Simulation summary

According to PET-OMat-S+D3(BJ) (machine-learned potential), w-AlN (+1.5% [0001]/[1-100] shear strain) has an elastic strain energy of 0.810 meV/atom and a τ_shear of 1.680 GPa.